DFT results

formula, symmetry, case, theory, "near-Fermi-level density of states (DOS, window half-width ≈ 0.2 eV) [states/eV per atom]"
Ti2O3 (titanium(III) oxide), -, "slab model of the (11-20) surface, ~8 Å thick, outermost O replaced by S", r2SCAN, 0.396
CuSc2Y, -, "slab model of the (110) surface, ~8 Å thick, indexed on the ordered crystal's axes", HISS, 0.795
Ni5AsTe2, I4/mmm, "isolated sheet, 2 layers thick", rVV10, 0.841
AlGa3La(100) surface, I4mm, 9.0 Å thick film, HSE06, 0.252